First-principles data

Compound  Case  Functional  Remark  Bond length O-Si [Å]  Bond length O-Ga (to the adsorbate) [Å]
low-cristobalite SiO2 (101) facet terminated by single silanols at 4.9/nm²  surface O atom (bonded to Si, and to Ga of the adsorbate; 0.3 Å below the adsorbate-free surface's top heavy atom) beside the adsorbed product of the step O-GaEt2* → O-GaHEt* + CH2=CH2 (earlier: GaEt3 binds at O-H and loses Et as C2H6), θ = 0.61 nm⁻²  r2SCAN+rVV10  the product may have lower forms  1.58  1.84